The reaction Cl* → Cl(g) (desorption of a radical) at a surface C atom on otherwise H-covered (0001̄) surface of 4H-SiC (next to an H-covered C atom, in-plane cell area 0.98 nm²) was studied in r2SCAN+rVV10, where its length of the C-Cl bond before it breaks equals 1.84 Å.